DFT results

According to LAK, AgAs2MnSr (No. 119) (at the lattice parameters of SrCuMnAs2) has a density of states within about 0.2 eV of the Fermi energy of 0.247 states/eV per atom, a spin polarisation near the Fermi level of 73.92 % and a largest single-site spin moment (m_max) of 4.031 Bohr magnetons.

According to PBE, HfMoN2 (No. 164) (remark: doubtful) has a density of states within about 0.2 eV of the Fermi energy of 0.279 states/eV per atom.

At the r2SCAN level, FeNi3 (No. 12) (ε_biax = +1% in the (001) plane) shows a density of states within about 0.2 eV of the Fermi energy of 1.023 states/eV per atom, a mean magnitude of the group velocity on the Fermi surface of 3.009 10⁵ m/s, a spin polarisation near the Fermi level of -71.57 % and a largest single-site spin moment (m_max) of 3.049 Bohr magnetons. Experimentally, unstrained FeNi3 (phase not stated) has an ordered moment of 2.97 μB (for Fe, ordered alloy, order about 0.9 assumed, neutron diffraction).

At the PBE level, CHfTaW (No. 187) shows a density of states within about 0.2 eV of the Fermi energy of 0.868 states/eV per atom.

At the LDA (VWN) level, HfTa (Cmmm) (+1.5% shear strain between [001] and [010]) shows a density of states within about 0.2 eV of the Fermi energy of 1.699 states/eV per atom and a mean magnitude of the group velocity on the Fermi surface of 4.057 10⁵ m/s.

At the PBE level, PtNi3 (C2/m) (-0.5% uniaxial strain along [001]) shows a density of states within about 0.2 eV of the Fermi energy of 1.570 states/eV per atom, a spin polarisation near the Fermi level of -72.60 %, a largest single-site spin moment (m_max) of 0.742 Bohr magnetons, a strain-induced change in total energy of 0.236 meV per atom and a tension-positive uniaxial stress of -1.220 GPa.

According to PBE, Cu5NiSn2 (No. 25) (uniaxial [010] strain of +1.6%) has a density of states within about 0.2 eV of the Fermi energy of 0.361 states/eV per atom, a strain-induced change in total energy of 1.411 meV per atom and a tension-positive uniaxial stress of 1.902 GPa.

At the PBEsol level, CoMnS2 (No. 166) (+2% [0001] uniaxial strain, lateral dimensions fixed) shows a density of states within about 0.2 eV of the Fermi energy of 0.725 states/eV per atom, a mean magnitude of the group velocity on the Fermi surface of 3.068 10⁵ m/s, a spin polarisation near the Fermi level of -49.47 %, a largest single-site spin moment (m_max) of 3.818 Bohr magnetons, a strain-induced change in total energy of 2.413 meV per atom and a tension-positive uniaxial stress of 3.036 GPa.

According to WC, NiRu (P4/mmm) has a density of states within about 0.2 eV of the Fermi energy of 1.336 states/eV per atom and a mean magnitude of the group velocity on the Fermi surface of 3.794 10⁵ m/s.

According to WC, Na3Sb (Pmm2) (at 4 GPa) (remark: doubtful) has a density of states within about 0.2 eV of the Fermi energy of 0.197 states/eV per atom and a mean magnitude of the group velocity on the Fermi surface of 7.428 10⁵ m/s.

At the r2SCAN level, Th2CoAu3 (P-6m2) shows a density of states within about 0.2 eV of the Fermi energy of 0.844 states/eV per atom, a spin polarisation near the Fermi level of -25.77 % and a largest single-site spin moment (m_max) of 1.820 Bohr magnetons.

According to LDA+U, alpha-O3Ti2 (ε_biax = +1% in the (10-10) plane) (remark: doubtful) has a density of states within about 0.2 eV of the Fermi energy of 0.221 states/eV per atom.